First-principles data

With DFT (r2SCAN), we obtain for Ca substituting for Al at the (10-14) twin boundary in corundum Al2O3 (substituting for Al 2.9 Å from the boundary plane, charge -1, one solute atom per 0.67 nm²) (remark: not checked against measurements; no finite-size charge correction; the two grains differ in potential) a solute segregation energy, referenced to a substitutional site in bulk Al2O3 (negative values favour segregation) of -1.15 eV.